DFT results

| Formula | Symmetry | Method | Optical absorption per unit volume of a small spherical particle in water between 400 and 700 nm [μm²/μm³] | Optical absorption per unit volume of a small spherical particle in water between 700 and 1350 nm [μm²/μm³] |
|---|---|---|---|---|
| Ag2CuLa3 | No. 123 | DFT (r2SCAN) | 25 | 7.5 |
| Ni3PdSe8 | C2/m | r²SCAN+rVV10 | 19 | 4.7 |